First-principles data

compound & symmetry & case & experiment & functional & result \\
\hline
orthorhombic Bi2TeO6 & Cmce & - & - & revM11 & calculated Eg (direct) 7.722 eV; median energy of optical excitations 13.47 eV \\
tetragonal NaCu2VS4 & P-42m & - & - & HSE & volume 25.4 Å3/atom \\
L21 MnCo2Sn & - & +2% uniaxial deformation along [110] & unstrained MnCo2Sn (L2_1, Fm-3m): ordered moment = 3.6 μB (for Mn) & r²SCAN & density of states within about 0.2 eV of the Fermi energy 0.461 states/eV per atom; average vF 4.662 10⁵ m/s; DOS spin polarization near EF 11.29 %; maximum atom-resolved spin moment 3.483 μB; orbital moment of the most magnetic element 0.020 μB; E_strain 3.853 meV/atom \\
HfPdPb & F-43m & - & - & MACE-MPA-0 (machine-learned potential) & B0 106 GPa \\